2H-AlN, Sc replacing Al paired with a vacancy on the N sublattice, charge +2, spin 1/2, about Cs symmetry, nucleus: Sc with 3 N at 2.01 to 2.06 Å, part of the defect and with the most spin by PBEsol on HSE06 geometries (remark: transition-metal guests' couplings missed their lab check) => ⁴⁵Sc isotropic hfc constant 176 MHz, axial ⁴⁵Sc HFC parameter b (A<sub>∥</sub> = A<sub>iso</sub> + 2b) 24.0 MHz
4H-SiC, Mg replacing Si paired with Sc replacing Si, 4H polytype, charge 0, spin 3/2, on the hexagonal site of Si and the quasi-cubic site of Si, about Cs symmetry, nucleus: Sc with 4 C at 2.10 to 2.15 Å, part of the defect, 2.1 Å from the atom with the most spin by r2SCAN on HSE06 geometries (remark: transition-metal guests' couplings missed their lab check; the ground state is unsure) => ⁴⁵Sc isotropic hfc constant 14.3 MHz, axial ⁴⁵Sc HFC parameter b (A<sub>∥</sub> = A<sub>iso</sub> + 2b) 7.96 MHz
monoclinic HfO<sub>2</sub>, In replacing Hf paired with Sc replacing Hf, charge -1, spin 1/2, about C1 symmetry, nucleus: Sc with 7 O at 2.09 to 2.26 Å, part of the defect, 2.1 Å from the atom with the most spin by PBEsol on HSE06 geometries (remark: transition-metal guests' couplings missed their lab check; a lower, rearranged state exists) => ⁴⁵Sc isotropic hfc constant -11.7 MHz, axial ⁴⁵Sc HFC parameter b (A<sub>∥</sub> = A<sub>iso</sub> + 2b) -0.39 MHz
wurtzite GaN (P6<sub>3</sub>mc), B replacing Ga paired with Sc replacing Ga, charge +1, spin 1/2, about Cs symmetry, nucleus: Sc with 4 N at 2.05 to 2.16 Å, part of the defect, 3.17 Å from the atom with the most spin by hybrid DFT (HSE06) (remark: transition-metal guests' couplings missed their lab check) => ⁴⁵Sc isotropic hfc constant -0.86 MHz, axial ⁴⁵Sc HFC parameter b (A<sub>∥</sub> = A<sub>iso</sub> + 2b) 0.41 MHz
monoclinic ZrO<sub>2</sub> (P2<sub>1</sub>/c), Ga replacing Zr paired with Sc replacing Zr, charge -1, spin 1/2, about C1 symmetry, nucleus: Sc with 7 O at 2.06 to 2.29 Å, part of the defect, 2.29 Å from the atom with the most spin by DD-PBE0 on HSE06 geometries (remark: transition-metal guests' couplings missed their lab check; this charge is never the stable one) => ⁴⁵Sc isotropic hfc constant -10.4 MHz, axial ⁴⁵Sc HFC parameter b (A<sub>∥</sub> = A<sub>iso</sub> + 2b) 0.36 MHz